SmZn2Al2 (space group I4/mmm), (001) surface, ending in half a plane of Sm over Zn by r2SCAN → isotropic surface stress f (tensile positive) 0.4 N/m